Simulation summary

r2SCAN gives the KAsOF4(100) surface in P21/c, monoclinic (outermost layer K, subsurface F) a surface energy γ of 0.19 J/m^2.